{"compound": "triclinic Y2Te5O13", "space_group": "P-1", "method": "G0W0 with spin-orbit coupling", "theoretical VBM–CBM gap [eV]": 4.84}
{"compound": "monoclinic GaCu3Ni", "space_group": "Cm", "method": "r2SCAN", "shear modulus [GPa]": 44, "tensile modulus [GPa]": 122}